At the r2SCAN+rVV10 with PBEsol's Born charges and ε∞ level, perovskite-phase SrZrO3 ((110) film coherently strained by 0% in plane, P-1, pseudocubic frame with a ≤ b, monodomain at 0 K and fixed strain) (remark: not checked against measurements) shows a lowest principal static permittivity of 31.6, a middle principal static permittivity of 35.4 and a highest principal static permittivity of 36.4.
At the DFT-r2SCAN level, a fluorine-for-carbon substitution (FC) in 4H-SiC (polytype 4H, defect charge -1, C position with 4-fold Si coordination at 1.88-1.90 Å) (remark: such values missed their lab check) shows an initial-state C 1s binding-energy shift from the perfect crystal (one atom 3.3 Å from the defect's centre) of -0.37 eV, an initial-state C 1s binding-energy shift from the perfect crystal (mean over 2 atoms 5.1 Å from the defect's centre) of -0.43 eV and an initial-state C 1s binding-energy shift from the perfect crystal (one atom 5.5 Å from the defect's centre) of -0.45 eV.
According to DFT-r2SCAN, Cl_O in amorphous In-Ga-Zn-O (In:Ga:Zn = 3:1:1) (O site originally coordinated by three Zn (1.96, 2.06, 2.14 Å) and one In (2.08 Å), EF at the CBM, relative to ½Cl2 and ½O2) (remark: a learned potential made the glass; not checked against measurements; one site in one model) has a formation energy (charge +1) of 0.76 eV.
At the PBE0-D3(BJ)//ωB97X-D3(BJ) level, the gas-phase dissociative ionization e⁻ + HfCl2(OiPr) → HfCl2⁺ + OiPr + 2 e⁻ (remark: not checked against measurements) shows a thermochemical threshold energy at 0 K of 12.69 eV.
At the HSE06-D3(BJ)//r2SCAN+rVV10 level, the reaction P(SiH3)3(g) + Cl* → P(SiH3)2* + SiH3Cl(g) (exchange with a surface group; the two bonds swap partners) at a surface Ge atom on Cl-terminated Ge(110) (1.36 nm² supercell) (remark: not checked against measurements; includes a rearrangement after desorption; includes the strain of a crowded layer) shows an overall barrier (largest rise from any state to a later one, desorption included) of 2.25 eV.
At the DFT-PBEsol level, N atoms randomly occupying interstitial sites in Cu in #225 (N_defects/N_sites = 2.9/100) shows a root-mean-square displacement of the atoms from their lattice sites of 0.06 Å, a largest principal strain against the perfect crystal at equal volume (in any cell, uncertain by up to 2 points) of 0.3 % and a mean number of Cu neighbors of an interstitial of 6.
According to scalar-relativistic r2SCAN, a neutral C atom interacting with a neutral Rh atom in vacuum (state: lowest found, ratio: interaction energy / unscreened nuclear repulsion energy) (remark: not checked against measurements) has a screening function (0.15 Å apart) of 0.343, a screening function (0.2 Å apart) of 0.270, a screening function (0.25 Å apart) of 0.213, a screening function (0.3 Å apart) of 0.168, a screening function (0.35 Å apart) of 0.133 and a screening function (0.4 Å apart) of 0.107.
At the r2SCAN+rVV10 level, a free-standing ZrO2 slab (parent phase: polar orthorhombic Pca21, orientation: (011), cation layers: 8) (c-axis polarization, NH-for-O substitution on both sides of the slab (3 per side, cell area 38 Å²)) (remark: not checked against measurements; it may have no barrier to the lower form; only metastable) shows an effective coordination number in cation layer 1 (counted from the polarization's positive face) of 5.5, an effective coordination number in cation layer 2 (counted from the polarization's positive face) of 6.6, an effective coordination number in cation layer 3 (counted from the polarization's positive face) of 6.6, an effective coordination number in cation layer 4 (counted from the polarization's positive face) of 6.3, an effective coordination number in cation layer 5 (counted from the polarization's positive face) of 6.4 and an effective coordination number in cation layer 6 (counted from the polarization's positive face) of 6.5.